First-principles data

## Ta₅N₆ (P6₃/mcm), oxygen interstitial migration, slowest diffusion direction, parallel to the (001) plane
PBEsol + harmonic transition-state theory on rescaled r²SCAN geometries and vibrations results
remark: not checked against measurements; the real crystal is probably full of vacancies, unlike this ideal one; a lower path may have been missed; most of the impurity would be trapped at vacancies, so a measured diffusivity would be lower
log10 of the diffusion coefficient in m²/s at 100 °C: -39.8
log10 of the diffusion coefficient in m²/s at 400 °C: -24.8
log10 of the diffusion coefficient in m²/s at 800 °C: -17.8
diffusion Ea (local Arrhenius slope, 400 °C): 2.50 eV
log₁₀[D₀/(m² s⁻¹)] at 400 °C: -6.1

## rhenium (P6₃/mmc), oxygen interstitial migration, fastest direction: [001]
RPBE + harmonic transition-state theory on rescaled r²SCAN geometries and vibrations results
remark: the same calculation in r2SCAN missed its lab check on diffusivities; reaching this path from the most stable site may cost more
log10 of the diffusion coefficient in m²/s at 100 °C: -20.7
log10 of the diffusion coefficient in m²/s at 400 °C: -14.3
log10 of the diffusion coefficient in m²/s at 800 °C: -11.3
diffusion Ea (local Arrhenius slope, 400 °C): 1.06 eV
log₁₀[D₀/(m² s⁻¹)] at 400 °C: -6.4

## tungsten carbide (P-6m2), fluorine interstitial migration, migration through the C site with F kicking out its occupant, direction of minimum diffusivity, (001) in-plane
PBEsol + harmonic transition-state theory on rescaled r²SCAN geometries and vibrations results
remark: not checked against measurements; a lower path may have been missed; most of the impurity would be trapped at vacancies, so a measured diffusivity would be lower
log10 of the diffusion coefficient in m²/s at 100 °C: -50.7
log10 of the diffusion coefficient in m²/s at 400 °C: -30.6
log10 of the diffusion coefficient in m²/s at 800 °C: -21.3
diffusion Ea (local Arrhenius slope, 400 °C): 3.33 eV
log₁₀[D₀/(m² s⁻¹)] at 400 °C: -5.7

## TiAl3 (I4/mmm), Br migration by the interstitial mechanism, at rest Br takes a site of Al and pushes that atom out, in the slowest direction, along [001]
RPBE + harmonic transition-state theory on rescaled r²SCAN geometries and vibrations results
remark: not checked against measurements; one saddle of the network is mostly a move of host atoms, with an assumed prefactor; most of the impurity would be trapped at vacancies, so a measured diffusivity would be lower
log10 of the diffusion coefficient in m²/s at 100 °C: -23.2
log10 of the diffusion coefficient in m²/s at 400 °C: -16.3
log10 of the diffusion coefficient in m²/s at 800 °C: -13.1
diffusion Ea (local Arrhenius slope, 400 °C): 1.13 eV
log₁₀[D₀/(m² s⁻¹)] at 400 °C: -7.8